| crystal | space group | case | theory | remark | result |
|---|---|---|---|---|---|
| SnGe2Si3N8 | Pm | neutral N vacancy (site 6 of 8), 28-atom cell | r2SCAN | doubtful | net spin magnetisation per cell 0.499 μ_B; largest local magnetic moment (spin contribution) 0.066 μ_B |
| LaCoRhPt3 | Imma | - | r2SCAN | not the ground state | heat of formation -0.62 eV atom⁻¹ |
| intermetallic Ti₂Co | - | (001) film, slab thickness ca. 10 Å, Miller indices {100} in the underlying cubic lattice, V substitution at the outermost Ti positions | PBEsol | doubtful | near-Fermi-level density of states (DOS, window half-width ≈ 0.2 eV) 1.440 states/eV per atom; largest local magnetic moment (spin contribution) 1.503 μ_B |
| intermetallic RuNi₂Al₃ | P3̄m1, no. 164 | v_Ni⁰ defect, simulation box of 36 atoms | MS-PBEl | - | near-Fermi-level density of states (DOS, window half-width ≈ 0.4 eV) 0.451 states/eV per atom |
| intermetallic ScAuIn (101̄0) | P6₃/mmc, no. 194 | t_film = 16.5 Å | LDA | - | near-Fermi-level density of states (DOS, window half-width ≈ 0.2 eV) 0.600 states/eV per atom |
| ordered KLi₂Sb₀.₅As₀.₅ | Pmm2, no. 25 | - | MACE-MPA-0 (machine-learned potential) | - | heat of formation -0.57 eV atom⁻¹ |
| C2 Nb4 P1 Sn1 (112̄0) | P6̄m2, no. 187 | t_film = 4.9 Å | r2SCAN | - | surface energy 2.23 J m-2 |
| As1 In4 N2 P1 | Pmm2, no. 25 | Sn_P defect, 1 in every 4 substituted | LDA | - | calculated energy separation between the highest filled and lowest empty states 0.000 eV |
| Sb2Se2Te | R3m | Ir substituting for Sb (next to 6 Se), 1 in 14 | MACE-MPA-0 (machine-learned potential) | doubtful: it includes the strain energy of another functional's geometry | energy of substitution 0.38 eV |
| intermetallic Y₃Al₂ | P4/mbm, no. 127 | Al_Y⁰ defect (6-fold site), simulation box of 30 atoms | BEEF-vdW | - | near-Fermi-level density of states (DOS, window half-width ≈ 0.4 eV) 1.168 states/eV per atom |
| HfSnO4 | Pnc2 | - | TPSS | doubtful: it includes the strain energy of another functional's geometry | heat of formation -2.63 eV atom⁻¹ |
| Sr₂CdO₃ (strontium cadmium oxide) | P3̄m1, no. 164 | (101̄0) face, t_film = 12.3 Å | HSE06 | - | surface energy 1.25 J m-2 |
| γ-titanium aluminide | - | Ru_Ti defect, 1 in every 16 substituted | r2SCAN | - | near-Fermi-level density of states (DOS, window half-width ≈ 0.4 eV) 0.783 states/eV per atom |
| Hf₅Zr₂N₂ (hafnium zirconium nitride) | C2/m, no. 12 | - | HSE06 | - | near-Fermi-level density of states (DOS, window half-width ≈ 0.2 eV) 0.636 states/eV per atom |
| Al1 As1 Ga5 Sb5 | P3m1, no. 156 | In_Ga defect (site 2 of 5), 1 in every 15 substituted | GAM | - | energy of substitution 0.39 eV |
| intermetallic Ti₂Ni | - | (101) film, slab thickness ca. 14 Å, Miller indices {310} in the underlying cubic lattice, Sc substitution at the outermost Ti positions | HSE06 | - | near-Fermi-level density of states (DOS, window half-width ≈ 0.2 eV) 0.570 states/eV per atom |